DFT results

1. diffusion of the pair of substitutional S and a vacancy on Ru sites along the Σ9 (221)[1-10] symmetric tilt grain boundary in CsCl-type RuAl: GGA-PBEsol (remark: not checked against measurements; the defect's lowest form includes an antisite, and might come apart) point-defect segregation energy from bulk RuAl (negative if exothermic) -1.77 eV